ZrSe2 on HfSSe; r2SCAN+rVV10; binding energy: 13.9 meV/Å²; spacing: 3.42 Å; interface dipole: 0.0250 eV
Fm-3m LaP(100) on P-3m1 Hf2N2S(0001); r2SCAN+rVV10; work of separation: 1.07 J/m²; shortest distance across: 2.57 Å; interface dipole: -1.19 eV
Zr/In2AsP(110) Schottky contact; DFT (r2SCAN); interface energy: -2.33 J/m²
ZrSe3(001)/CaMnO3(001); r2SCAN+rVV10 with HSE06 band edges; valence offset (film less substrate): 1.44 eV; conduction offset (film less substrate): 0.477 eV
IrBr3 in bilayer form; r2SCAN+rVV10 (remark: this method failed a lab check: normal stiffness); normal stiffness: 48.0 GPa/nm
Cd(0001) on LiCl(110) (rock salt structure); r2SCAN+rVV10; spacing: 3.22 Å
Cu/InP(001) Schottky contact; DFT (r2SCAN); interface energy: 0.922 J/m²
film of MoC(10-10) on TaRuSb(110); r2SCAN+rVV10 with HSE06 band edges (remark: this method failed a lab check: a barrier's change between two metals on one substrate); electron barrier: 0.321 eV; hole barrier: 0.926 eV
Bi(0001) in contact with SnO(001) (litharge type); r2SCAN+rVV10; spacing: 3.08 Å
BaZrN2(001)/monoclinic Ga2O3(100) stack; r2SCAN+rVV10; work of separation: 0.958 J/m²; shortest distance across: 2.02 Å; interface dipole: -2.83 eV
P63/mmc WS2(0001) on F-43m GaSb(110), fit 3; r2SCAN+rVV10 with HSE06 band edges; valence offset (film less substrate): -0.782 eV; conduction offset (film less substrate): 0.108 eV
Fm-3m Cu(110) on Fm-3m Tl2PtCl6(110), fit 3; r2SCAN+rVV10 with HSE06 band edges (remark: this method failed a lab check: a barrier's change between two metals on one substrate); electron barrier: 0.264 eV; hole barrier: 2.30 eV